* Si-Si bond-breaking attack of NH2O⁻(aq) on the Si(SiH3)2F-SiH3 cluster model of silicon, 3 further explicit waters, etchant at 1 mol/L, associative path: ωB97M-V/SMD//B3LYP-D4 (remark: this method missed its lab check; no saddle was found, so a constrained structure stands in for it) Eel(TS1, Si-O formation) − Eel(separated reactants) -35.1 kJ/mol
* amorphous InZnO_x (In/Zn = 1/1), H atom (neighbours In at 1.82 Å (which has 5 O), In at 2.08 Å (5 O), In at 2.25 Å (5 O); nearest O at 2.29 and 2.46 Å) at an O vacancy with one H 3.4 Å away (charge -1; as H on metal; the missing O was bonded to 3 In and 1 Zn; the metals nearest to the vacant site are Zn at 1.6 Å, In at 1.9 Å, In at 1.9 Å, In at 2.8 Å and In at 3.4 Å): r2SCAN (remark: such values missed their lab check, which had only other elements; a learned potential made the glass; it may ionize in a larger cell; metals trap two of the electrons, and in HSE06 such forms are almost never as stable as charge +1) C_Q(²H) 0.045 MHz, η (EFG) 0.69
* gaseous cod, name: 1,5-cyclooctadiene: binary-encounter-Bethe (BEB) theory on G0W0 levels//ωB97X-D3(BJ) (remark: not checked against measurements) total ionisation cross section σ_ion for 10 eV electrons 0.251 Å², total ionisation cross section σ_ion for 12 eV electrons 1.03 Å², total ionisation cross section σ_ion for 15 eV electrons 3.23 Å², total ionisation cross section σ_ion for 20 eV electrons 7.95 Å², total ionisation cross section σ_ion for 30 eV electrons 14.8 Å², total ionisation cross section σ_ion for 50 eV electrons 20.3 Å²
* wurtzite BeO, F-on-O substitution, charge +1: HSE06 (partly with r²SCAN force constants) + T-matrix (remark: not checked against measurements; the defect's scattering is probably a little low; a charged defect's resonance can depend on the cell's size) lowest resonance frequency in phonon scattering from the phase shifts, including broad resonances 6.8 THz
* the reaction Al(iPr-amd)(C2H5)* → Al(C2H5)* + iPr-amd* on Al/Cu-terminated η2-CuAl(001) (axes b < c < a), iPr-amd: N,N'-diisopropylacetamidinate: harmonic transition-state theory on rev-vdW-DF2 (remark: this method missed its lab check on barriers; a much lower path may exist) log₁₀ of the forward rate constant kf (s⁻¹) at 200 °C 1.3, log₁₀ of the forward rate constant kf (s⁻¹) at 300 °C 3.7, log₁₀ of the forward rate constant kf (s⁻¹) at 400 °C 5.4, common logarithm of the rate constant of the back reaction in s⁻¹ per site, at 300 °C and unit coverages 4.5
* melt-quenched amorphous InGaZnO4 (quench rate 270 K/ps), Zn atom (bonded to 4 O; 3.30 Å from the defect) at an O vacancy with one H 2.3 Å away (charge -1; as H on metal; the missing O was bonded to 2 In and 2 Zn; the metals nearest to the vacant site are Zn at 1.6 Å, In at 1.8 Å, Zn at 1.9 Å, In at 2.3 Å and Ga at 3.4 Å): LAK on r²SCAN geometries (remark: such values missed their lab check; a learned potential made the glass; it may ionize in a larger cell; metals trap two of the electrons, and in HSE06 such forms are almost never as stable as charge +1) zinc-67 quadrupolar coupling C_Q 24.3 MHz
* a bilayer of GaSe-type In2SSe (Se-In-In-S from the bottom) on GaSe-type In2SSe (S-In-In-Se from the bottom) sliding from AbbA BccB to AbbA CaaC stacking, sites lettered from the bottom, anions in capitals: r²SCAN+rVV10 (remark: not checked against measurements) area-normalized sliding barrier 1.246 meV Å⁻², τ_max for interlayer sliding 277 MPa, monolayer 2D elastic constant C11 63.2 N/m, monolayer 2D elastic constant C12 18.8 N/m
* β-Si3N4, defect pair of a C-on-N substitution and an Al-on-Si substitution, in its lowest form at each charge: DD-r²SCAN (remark: the pair may not be bound; the supercell may bias an open shell's anisotropy; not checked against measurements) lowest of the three principal elastic dipole components, charge -1, Fermi level pinned to the VBM (positive = lattice dilation) 11.3 eV, middle of the three eigenvalues of the elastic dipole P, charge state q = -1, Fermi level pinned at the VBM, P > 0 for expansion 13.3 eV, largest principal value of the elastic dipole tensor in charge state -1 with the Fermi level at the VBM (positive for lattice expansion) 18.0 eV
* zinc-blende Si0.5Ge0.5, Ir-on-Si substitution, an ordered alloy, net spin 1 μB at charge 0 and 0 μB at charge -1: r2SCAN (remark: the same atoms are lower as another defect; the spin is unsure; this method missed its lab check) (-/0) defect level above the top of the valence band 0.71 eV, (-/0) defect level below the bottom of the conduction band 0.06 eV
* 4H-SiC [P63mc], C on Si's site next to Ti on Si's site, 4H polytype, charge 0, on the Si site with 4 C at 1.88 to 1.89 Å, atom: C with 3 Si at 1.86 Å and 1 Ti at 2.02 Å, 2.0 Å from the defect: HSE06 ΔSCF on r²SCAN geometries (remark: such values missed their lab check) C 1s binding energy shift with respect to the corresponding site in the pristine bulk -0.54 eV, C 1s binding energy minus its site-averaged value in the defect-free lattice -0.56 eV
* monoclinic ZrO2 [P21/c], Pt-on-Zr substitution, charge +2, spin 1, about C1 symmetry: PBEsol on HSE06 geometries (remark: a lower, rearranged state exists) integrated spin density summed over all O sites 1.42 electrons, integrated spin density summed over all Pt sites 0.59 electrons, integrated spin density summed over all Zr sites 0.00 electrons
* gas-phase ligand exchange MnCp2 + AlH3 → MnHCp + AlH2Cp: PBE0-D3(BJ)//ωB97X-D3(BJ) (remark: not checked against measurements; a ground state's spin is unsure) molar reaction enthalpy ΔrH at T = 298 K 19.8 kJ/mol
* Si-doped wurtzite Zn0.67Mg0.33O with Si on 2.08% of cation sites and charge-compensating vacancies on 2.08% of cation sites, stress-free, one quasi-random Zn30Mg16SiO48 cell: HSE06 (remark: not checked against measurements) ε⊥(0) relative to c at fixed strain 7.41, static dielectric constant parallel to c at constant strain, ε∥^S 8.41
* aqueous-phase scission of the Si-O linkage by HF in the Si(CH3)(OH)2-OSiH3 cluster representing a low-κ SiCOH dielectric, 4 further explicit waters, etchant at 1 mol/L, associative path: r²SCAN-D4/SMD//B3LYP-D4 (remark: this method missed its lab check; in ωB97M-V/SMD it lies below a neighboring minimum, so is no barrier from that side) ΔG(separated reactants → TS2) at 25 °C (H transfer) 45.3 kJ/mol, free energy of the third transition state (Si-O bond breaking) with respect to the isolated reactants at 25 °C 48.2 kJ/mol
* adsorbed RhCl(CO)2 on RhAl(110) (mixed Al/Rh termination, C2H5 precoverage 4.0 nm⁻²), 1.01 nm² cell: rev-vdW-DF2 Bader net charge Q_ads -1.12 e, work function change upon adsorption, ΔΦ 0.33 eV, highest harmonic vibrational frequency of the adsorbate 2008 1/cm
* amorphous InGaO_x (In/Ga = 2/1), O atom (bonded to 2 In and 1 Ga; 3.23 Å from the defect) at interstitial H (charge +1; as a hydroxyl; nearest metals In at 2.5 Å, In at 2.5 Å, In at 2.8 Å, In at 3.0 Å and In at 3.1 Å): HSE06 on r²SCAN geometries (remark: such values missed their lab check; a learned potential made the glass) ¹⁷O QCC (C_Q) 3.97 MHz
* InN, W-on-In substitution, charge +3, no free-carrier scattering, 1e20 defects/cm³: PBEsol (partly with r²SCAN force constants) + T-matrix and Boltzmann transport (remark: the same calculation in r2SCAN missed its lab check on dopants that give free carriers; from a small supercell, whose images affect the defect strongly; the host's gap nearly or wholly closes in this functional) average mass-only phonon-defect scattering rate at 0.5 THz 0.0081 ns⁻¹, average mass-only phonon-defect scattering rate at 1 THz 0.15 ns⁻¹, average mass-only phonon-defect scattering rate at 1.5 THz 1.1 ns⁻¹, average mass-only phonon-defect scattering rate at 2 THz 6.4 ns⁻¹, average mass-only phonon-defect scattering rate at 3 THz 18 ns⁻¹, average mass-only phonon-defect scattering rate at 4 THz 13 ns⁻¹
* amorphous In-Zn oxide (In:Zn = 1:3), In atom (bonded to 5 O; 3.66 Å from the defect) at interstitial H (charge +1; as a hydroxyl; nearest metals Zn at 2.4 Å, Zn at 2.4 Å, Zn at 2.5 Å, Zn at 2.5 Å and In at 3.0 Å): HSE06 on r²SCAN geometries (remark: such values missed their lab check, which had only other elements; a learned potential made the glass; includes a lasting rearrangement of the glass; the sign means little, as η is near 1) QCC C_Q for In-115 -59 MHz
* Si, Si self-interstitial, net spin 1 μB at charge +1 and 0 μB at charge 0, in a metastable form at charge 0: HISS (remark: one charge is never the lowest (negative U); one vibration describes it poorly; such values missed their lab check) Huang–Rhys S of the final charge state +1 after a vertical transition at the geometry of charge state 0 23, effective phonon energy ħΩ in charge state +1, along the +1/0 configuration coordinate 20 meV, Huang–Rhys S of the final charge state 0 after a vertical transition at the geometry of charge state +1 18, effective phonon energy ħΩ in charge state 0, along the +1/0 configuration coordinate 13 meV, PL FWHM (0 K, electron capture, initial charge +1) 0.11 eV, PL band width W(0 K) for hole capture by the 0 state 0.20 eV
* theta-Al2O3 [C2/m], Hf on Al's site next to interstitial H, charge -1, spin 1/2, on the Al site with 6 O at a mean 1.93 Å, about Cs symmetry, nucleus: Al with 4 O at 1.77 to 1.86 Å, 2.88 Å from the atom with the most spin: r²SCAN on HSE06 geometries (remark: the isotropic part lacks core polarization) isotropic component of the aluminum-27 hyperfine interaction 207 MHz, axial part b of the aluminum-27 hyperfine interaction (A∥ = A_iso + 2b) 16.7 MHz
* hexagonal AlN [P63mc], Na interstitial at the c-type screw TD, Burgers vector [0001], line along [0001], lowest core structure found, one defect per 10.0 Å of line: HSE06 on r²SCAN geometries (remark: the same calculation in r2SCAN missed its lab check in Si; the core shifts or is rebuilt, so it depends on the defects' spacing) binding energy to the dislocation (positive = attractive) for a mid-gap Fermi level, charge state -1 at the core and +1 in the bulk 3.88 eV, defect–dislocation interaction energy at defect charge q = +1, with attraction counted as positive 3.73 eV, defect–dislocation interaction energy at defect charge q = -1, with attraction counted as positive 8.89 eV
* BN in the cubic F-43m structure with 6.25% of the N atoms replaced by C (5.3×10²¹ cm⁻³), periodic array of neutral dopants, at the undoped r2SCAN lattice, no spin-orbit coupling: TASK on r²SCAN geometries (remark: the same calculation in HSE06 missed its lab check) calculated energy gap change due to doping, between the band edges of host character -0.373 eV
* amorphous InGaO_x (In/Ga = 1/5), O atom (bonded to 1 In and 2 Ga; 2.55 Å from the defect) at an O vacancy with one H 2.2 Å away (charge -1; as H on metal; the missing O was bonded to 3 Ga; the metals nearest to the vacant site are Ga at 1.5 Å, Ga at 1.6 Å, Ga at 2.2 Å, In at 3.2 Å and Ga at 3.4 Å): LAK on r²SCAN geometries (remark: such values missed their lab check; a learned potential made the glass; metals trap two of the electrons, and in HSE06 such forms are almost never as stable as charge +1) ¹⁷O QCC (C_Q) 4.45 MHz
* amorphous InGaO_x (In/Ga = 3/1), O atom (bonded to 2 In and 1 Ga; 3.29 Å from the defect) at an O vacancy (charge 0; the missing O was bonded to 2 In and 1 Ga; nearest metals In at 1.9 Å, In at 2.1 Å, Ga at 2.1 Å, In at 3.4 Å and In at 3.5 Å): r2SCAN (remark: such values missed their lab check; a learned potential made the glass; it may ionize in a larger cell) ¹⁷O QCC (C_Q) 3.97 MHz, η (EFG) 0.37